{"compound": "OH-terminated amorphous HfO₂ (6.7 OH nm⁻²)", "system": "reaction C3H7Cl2Si* + H2O → C3H8Cl2OSi + H* at a full inhibitor layer of trichloro(propyl)silane (bound by Si(nPr)Cl3 + H* → SiC3H7Cl2* + HCl; 2.5 per nm²), in-plane cell area 1.19 nm²", "method": "r2SCAN+rVV10", "remark": "this method missed its lab check on layers' densities and losses; one patch of a glass that a learned potential made; other bonds change too", "energy of the adsorbed products relative to the separated reactants [eV]": 0.49, "ΔEr for non-interacting reactants going to non-interacting products [eV]": 0.94, "reaction energy for desorption of the gaseous product [eV]": 0.45}